First-principles data

Formula, System, Theory, Remark, Binding energy (positive if bound) relative to interstitial F 8.4 Å into the GaAs (Fermi level at the CBM of GaAs) [eV]
V_As–F complex near the interface of Al₂O₃ with Ga-terminated GaAs(001), "GaAs side, 1.7 Å from interface 1, i.e. the upper (001) face of GaAs with cation termination meeting Al₂O₃", DFT-r2SCAN, one site in one model; the defect moves or rebonds away from this site; includes a wider rearrangement of the stack; its depth differs with its charge; not checked against measurements, 1.58